Formula	Space group	Theory	Result
rubidium sodium neptunium fluoride RbNaNpF<sub>6</sub>	#163	DFT (r2SCAN)	electron effective mass for density of states calculations 35 m₀; CB effective density of states at 300 K 5.2e+21 per cm³; energy offset of the next same-spin conduction band 0.00 eV; density-of-states mass m<sub>d</sub>* for holes 41 m₀; valence-band effective DOS at 300 K 6.6e+21 per cm³; splitting between the top valence band and the next same-spin band 0.00 eV
intermetallic TaFeIrZn	#216	DFT (r2SCAN)	position of the reflectivity dip 460 nm; reflectance at the dip 45 %
Ag<sub>2</sub>Zr(BO<sub>3</sub>)<sub>2</sub>	#12	r2SCAN shifted to the HSE06 gap	lowest photon energy with direct absorption coefficient α<sub>dir</sub> ≥ 1 μm⁻¹ 3.88 eV; calculated absorption onset energy minus bandgap 0.92 eV; lowest photon energy with direct absorption coefficient α<sub>dir</sub> ≥ 10 μm⁻¹ 5.46 eV; optical absorption coefficient for vertical transitions at a wavelength of 589 nm 0.00 per μm; theoretical maximum power conversion efficiency of a 0.5 μm thick solar cell from direct absorption 0.5 %
rubidium beryllium titanium selenide Rb<sub>2</sub>BeTiSe<sub>4</sub>	#70	r2SCAN+rVV10	occupation n_4p per Rb atom 6.0; occupied Rb 4p band centre relative to the VBM -10.66 eV; occupation n_3d per Ti atom 2.7; occupied Ti 3d band centre relative to the VBM -2.02 eV; occupation n_4p per Se atom 4.7; occupied Se 4p band centre relative to the VBM -1.91 eV
AcOF	#166	DFT (r2SCAN)	average Bader volume of Ac 21.8 Å3; average Bader volume of O 16.6 Å3; average Bader volume of F 14.8 Å3
TaRuS4	Pmn21	r2SCAN+rVV10	Ru 4d partial density of states at the Fermi level per eV per Ru atom 0.28; Ta 5d partial density of states at the Fermi level per eV per Ta atom 0.10; S 3p partial density of states at the Fermi level per eV per S atom 0.16
C2H10Cl2N2Pt	P4/mnc	r2SCAN+rVV10	occupation n_2p per C atom 3.1; occupied C 2p band centre relative to the VBM -7.16 eV; occupation n_3p per Cl atom 5.5; occupied Cl 3p band centre relative to the VBM -4.31 eV
ScPSe<sub>3</sub>	#148	r2SCAN+rVV10	imaginary part of the dielectric constant due to interband transitions at 3 eV 5.8; imaginary part of the dielectric constant due to interband transitions at 5 eV 8.7
intermetallic TiCoRhAl	#216	DFT (r2SCAN)	absorption cross section per unit volume of a small sphere in water from 400 to 700 nm 7.6 μm²/μm³; absorption cross section per unit volume of a small sphere in water from 700 to 1350 nm 4.3 μm²/μm³
NbOI<sub>2</sub>Br	#5	r2SCAN+rVV10	G 11.0 GPa; elastic modulus 27.1 GPa; Poisson's ratio ν 0.24; ρ 4.94 g/cc; modulus of hydrostatic compression 14.9 GPa; elastic anisotropy (universal index) 1.9
cobalt manganese selenide Co<sub>2</sub>MnSe<sub>4</sub>	#12	hybrid DFT (HSE06)	calculated energy gap for one spin direction 1.81 eV
intermetallic Ba<sub>3</sub>PtAg	#65	DFT (r2SCAN)	average Bader volume of Ba 35.6 Å3; average Bader volume of Pt 43.9 Å3; average Bader volume of Ag 52.9 Å3
calcium yttrium fluoride CaY<sub>2</sub>F<sub>8</sub>	#12	DFT (r2SCAN)	V<sub>zz</sub>(Ca) 2.99 ×10²¹ V/m²; (V<sub>xx</sub> − V<sub>yy</sub>)/V<sub>zz</sub> at the Ca site 0.43; magnitude of the Ca quadrupole coupling constant 2.95 MHz; frequency of the uppermost Ca NQR line 0.620 MHz; V<sub>zz</sub>(Y) 6.73 ×10²¹ V/m²; (V<sub>xx</sub> − V<sub>yy</sub>)/V<sub>zz</sub> at the Y site 0.08
intermetallic Pd<sub>6</sub>Au<sub>5</sub>Al	#71	DFT (r2SCAN)	V<sub>zz</sub>(Al) 0.53 ×10²¹ V/m²; (V<sub>xx</sub> − V<sub>yy</sub>)/V<sub>zz</sub> at the Al site 0.77; magnitude of the Al quadrupole coupling constant 1.89 MHz; frequency of the uppermost Al NQR line 0.521 MHz
cesium gold chloride Cs<sub>8</sub>AuCl<sub>3</sub>	#12	r2SCAN+rVV10	shortest Cs–Cl bond length 3.49 Å; shortest Cs–Au bond length 3.55 Å
P<sub>2</sub>H<sub>4</sub>I<sub>3</sub>	#15	r2SCAN+rVV10	lightness in the CIE L*a*b* color space 65; a* coordinate in CIELAB color space 0.00; color parameter b* 16; CIELAB chroma C* 16
intermetallic Ti<sub>3</sub>WNi<sub>2</sub>	#123	DFT (r2SCAN)	lightness in the CIE L*a*b* color space 78; a* coordinate in CIELAB color space 3; color parameter b* 0.00; CIELAB chroma C* 3
Mn2Pd5As	Pbam	DFT (r2SCAN)	formation energy from the elements -0.45 eV atom⁻¹
titanium iridium germanide TiIrGe	#187	DFT (r2SCAN)	net spin moment 0.00 Bohr magnetons per atom
La2ScZrP4	P2/m	DFT (r2SCAN)	resistivity–mean free path product along the worst axis 26.6 ×10⁻¹⁶ Ω m²
RbGeBr<sub>3</sub>	#33	r2SCAN+rVV10	conduction-band effective mass along c 0.20 m₀; electron effective mass m<sub>e</sub>* along the a direction 1.1 m₀; conduction-band effective mass along b 1.7 m₀
Fe5Ge2	C2/m	DFT (r2SCAN)	average Bader volume of Fe 11.5 Å3; average Bader volume of Ge 15.0 Å3
intermetallic LaPt<sub>4</sub>Al<sub>6</sub>	#187	DFT (r2SCAN)	G 59.5 GPa; elastic modulus 158 GPa; Poisson's ratio ν 0.33; ρ 9.58 g/cc; modulus of hydrostatic compression 150 GPa; elastic anisotropy (universal index) 0.03
potassium copper magnesium chloride K<sub>2</sub>Cu<sub>2</sub>MgCl<sub>6</sub>	#12	r2SCAN+rVV10	calculated band gap E<sub>g</sub> 2.39 eV
C16H20N2O2	P1	r2SCAN+rVV10	electron effective mass at 2° from [110] 4.1 m₀; electron effective mass at 8° from [101] 29 m₀
potassium silver telluride KAg<sub>3</sub>Te<sub>2</sub>	#12	r2SCAN+rVV10	energy separation between the two highest valence bands 0.08 eV
VMoCr14	Cmmm	DFT (r2SCAN)	occupation n_3d per V atom 3.9; occupied V 3d band center relative to the Fermi level -1.48 eV; occupation n_4d per Mo atom 5.3; occupied Mo 4d band center relative to the Fermi level -2.58 eV; occupation n_3d per Cr atom 5.0; occupied Cr 3d band center relative to the Fermi level -2.16 eV
strontium bismuth oxide SrBi<sub>2</sub>O<sub>4</sub>	#12	r2SCAN+rVV10 shifted to the HSE06 gap	static index of refraction (electronic only) 2.16; optical permittivity ε<sub>opt</sub> 4.65; optical constant n at 589 nm 2.24; long-wavelength Δn 0.100; birefringence at a wavelength of 589 nm 0.124; Abbe's number 18
AcCoSn2	Cmcm	DFT (r2SCAN)	atomic volume 25.4 Å^3/atom
Hf5NbC5	C2/m	DFT (r2SCAN)	⟨ε<sub>2</sub>^inter⟩ (800–2500 nm) 22
intermetallic NbIr<sub>4</sub>Zn<sub>3</sub>	#123	DFT (r2SCAN)	optical dielectric constant (real part, 633 nm) 14; ε<sub>2</sub> at 633 nm 20
TaNi<sub>2</sub>Te<sub>2</sub>Se	#11	r2SCAN+rVV10	average net Bader charge per Ni atom -0.07 e; average net Bader charge per Ta atom 1.44 e; average net Bader charge per Te atom -0.36 e; average net Bader charge per Se atom -0.58 e